rutile-type TiO2 with 2 substitutional Er on the Ti sublattice and 1 vacancy on the O sublattice per 12-formula-unit cell, stress-free Pm cell, most stable ordering found, in the frame of the ideal rutile cell with a ≤ b | r²SCAN+rVV10 (remark: not checked against measurements; the rutile cell can't hold a distortion that may lower it; functionals disagree on whether it's polar; the cell is polar, so this may be a frozen ferroelectric's response; its symmetry isn't settled; undoped rutile TiO2 comes out much too soft; includes local shifts around the defects) | ionic polarization from formal charges: 8.3 μC/cm²
TiO2 in its rutile form, (100) film at +3% biaxial strain, space group Pnn2, the ideal rutile cell's axes | PBEsol (remark: not checked against measurements; the cell is polar, so this may be a frozen ferroelectric's response; undoped rutile TiO2 comes out much too soft) | ionic polarization from formal charges: 31.1 μC/cm²